DFT results

r2SCAN+rVV10 shifted to the HSE06 gap gives NH4CuWSe4 [P1] a refractive index at 589 nm (nearly perpendicular to the ab plane) of 3.16, a refractive index at 589 nm (at 39° from b) of 3.24 and a refractive index at 589 nm (at 14° from a) of 3.48.
r2SCAN+rVV10 gives triclinic C18H8B2N4S4 [P-1, no. 2] a mean Bader basin volume (C) of 10.0 Å³, a mean Bader basin volume (H) of 6.4 Å³, a mean Bader basin volume (B) of 7.3 Å³, a mean Bader basin volume (N) of 21.6 Å³ and a mean Bader basin volume (S) of 28.2 Å³.
r²SCAN gives BaAg5Ga2 [Immm] a quadrupole coupling size (Ga) of 23.5 MHz and a highest NQR line (Ga) of 13.2 MHz.
r2SCAN+rVV10 gives tetragonal SrCa2YbSb2O [I4mm, no. 107] an absorption of a small sphere in water (400 to 700 nm) of 5.3 μm²/μm³ and an absorption of a small sphere in water (700 to 1350 nm) of 2.5 μm²/μm³.
r²SCAN gives Ba3Pd2Ag2Zn4 [P-3m1] an electrons per atom (filled shells, Ba 5p) of 6.0, a band centre from the Fermi level (filled shells, Ba 5p) of -13.96 eV, an electrons per atom (filled shells, Pd 4d) of 9.7, a band centre from the Fermi level (filled shells, Pd 4d) of -2.80 eV, an electrons per atom (filled shells, Ag 4d) of 9.9 and a band centre from the Fermi level (filled shells, Ag 4d) of -5.13 eV.
r²SCAN predicts that tetragonal SrRh2Ge2 [I4/mmm, no. 139] has a wavelength (dip in reflectance) of 550 nm and a reflectance (dip in reflectance) of 42 %.
r²SCAN predicts that cubic Ti2IrGa [F-43m, no. 216] has a states at Fermi level with spin-orbit coupling of 0.47 per eV per atom.
r²SCAN predicts that Au2Zn2Ga [Pmmn] has a unscreened plasma energy of free electrons of 7.61 eV, a least unscreened plasma energy over polarisations of 6.36 eV, a lowest plasmon of 11.46 eV, a plasmonic quality −ε1/ε2 at 633 nm of 1.6, a sunlight absorbed by an opaque piece of 21 % and a daylight through a 10 nm film of 31 %.
HSE06 predicts that Rb3Tl2PaO6 [P-3m1] has a computed band gap of 0.00 eV.
r²SCAN gives monoclinic CaLaCuGaO5 [Cm, no. 8] an electron mass (at 3° from c) of 0.98 m_e and an electron mass (at 3° from the normal to the bc plane) of 1.1 m_e.
r²SCAN gives CoRhGe [P4/nmm] a magnetisation of 0.50 T and a spin polarisation at Fermi level of -42 %.
r2SCAN+U gives rhombohedral FrCr(SeO4)2 [R-3, no. 148] a magnetisation of 0.17 T.
r²SCAN gives Ba2Zn2AsPO [Cm] a computed least direct gap of 1.18 eV.
r²SCAN gives monoclinic Co2Ni5Cu2 [C2/m, no. 12] a field gradient Vzz (Co) of -1.75 ×10²¹ V/m², a field gradient's asymmetry (Co) of 0.15, a quadrupole coupling size (Co) of 17.7 MHz, a highest NQR line (Co) of 3.79 MHz, a field gradient Vzz (Cu) of -0.42 ×10²¹ V/m² and a field gradient's asymmetry (Cu) of 0.89.
r2SCAN shifted to the HSE06 gap gives CuAlTeO6 [P42nm] a refractive index at long wavelengths of 2.38, an electronic permittivity of 5.66, a refractive index at 589 nm of 2.75, a birefringence at long wavelengths of 0.017, a birefringence at 589 nm of 0.183 and an onset of direct absorption at 1 per μm of 2.41 eV.
r2SCAN shifted to the HSE06 gap gives orthorhombic K3Ga2(PO4)3 [Pna21, no. 33] an onset of direct absorption at 1 per μm of 7.15 eV, a computed onset above band gap of 1.37 eV, an onset of direct absorption at 10 per μm of 7.91 eV, a direct absorption at 589 nm of 0.00 per μm and an efficiency of an ideal solar cell 0.5 μm thick by direct absorption of 0.0 %.
r²SCAN gives hexagonal SrTaGe3 [P63/mmc, no. 194] a nearest neighbours (Ge–Ge) of 2.57 Å, a nearest neighbours (Ta–Ge) of 2.66 Å and a nearest neighbours (Sr–Ge) of 3.21 Å.
r²SCAN gives orthorhombic La4CO3 [Cmmm, no. 65] a mean interband ε2 from 800 to 2500 nm of 2.9.
r²SCAN gives Ni3Zn4 [R-3m] a states at the Fermi level per eV per atom of its element (Ni 3d) of 0.64 and a states at the Fermi level per eV per atom of its element (Zn 3d) of 0.015.
r²SCAN predicts that orthorhombic ScVNi2Sn2 [Pmn21, no. 31] has a mean Bader basin volume (Sc) of 11.2 Å³, a mean Bader basin volume (V) of 12.0 Å³, a mean Bader basin volume (Ni) of 17.1 Å³ and a mean Bader basin volume (Sn) of 23.9 Å³.
r²SCAN predicts that tetragonal Y2Sc2Si2O [I4/mmm, no. 139] has a permittivity at 633 nm (ε1) of 7.4 and a permittivity at 633 nm (ε2) of 16.
r²SCAN gives tetragonal BaAgF4 [I4/mcm, no. 140] a mean Bader basin volume (Ag) of 17.6 Å³, a mean Bader basin volume (Ba) of 23.6 Å³ and a mean Bader basin volume (F) of 15.7 Å³.
r2SCAN+rVV10 predicts that tetragonal CeScSb [I4/mmm, no. 139] has an electrons per atom (filled shells, Ce 5d) of 2.2, a band centre from the Fermi level (filled shells, Ce 5d) of -2.03 eV, an electrons per atom (filled shells, Ce 4f) of 1.2, a band centre from the Fermi level (filled shells, Ce 4f) of -0.48 eV, an electrons per atom (filled shells, Sc 3d) of 1.9 and a band centre from the Fermi level (filled shells, Sc 3d) of -1.35 eV.
r²SCAN predicts that Rh3Ir4 [I4/mmm] has a bulk modulus of 335 GPa.
r²SCAN predicts that CaCu5-type SrPt5 has an interband ε2 (3 eV) of 12 and an interband ε2 (5 eV) of 5.2.
r²SCAN gives monoclinic SrIrVO6 [C2, no. 5] an electron mass (at 2° from c) of 10 m_e, an electron mass (along b) of 24 m_e and an electron mass (at 2° from the normal to the bc plane) of 48 m_e.
r²SCAN gives rhombohedral Ba2NiPt6P [R-3m, no. 166] a resistivity times mean free path along worst axis of 57.0 ×10⁻¹⁶ Ω m² and a spin polarisation of current of 9 %.
r2SCAN+U+rVV10 predicts that rhombohedral K2MnGeBr6 [R-3, no. 148] has an electron mass (in the ab plane) of 0.60 m_e and an electron mass (along c) of 0.53 m_e.
r²SCAN gives Sc2RhGa2 [C2/m] an interband ε2 (3 eV) of 12 and an interband ε2 (5 eV) of 9.0.
r2SCAN+rVV10 predicts that monoclinic CsRbSnTeS2 [C2/m, no. 12] has an electron density of states mass of 0.75 m_e, an effective density of conduction states at 300 K of 1.6e+19 per cm³, a distance to the next conduction band of 0.23 eV, a hole mass of 1.5 m_e, a hole density of states mass of 1.6 m_e and an effective density of valence states at 300 K of 4.9e+19 per cm³.
r²SCAN gives tetragonal Ba2ScO4 [I4/mmm, no. 139] a shear modulus of 45.1 GPa, a Young's modulus of 117 GPa, a Poisson ratio of 0.30, a density of 5.48 g/cm³, a hydrostatic bulk modulus of 96.0 GPa and a universal anisotropy index of 0.41.
r2SCAN+rVV10 predicts that monoclinic Y6GeTe3S2 [C2/m, no. 12] has a shear modulus of 47.2 GPa, a Young's modulus of 117 GPa, a Poisson ratio of 0.24, a density of 5.69 g/cm³, a hydrostatic bulk modulus of 76.0 GPa and a universal anisotropy index of 1.1.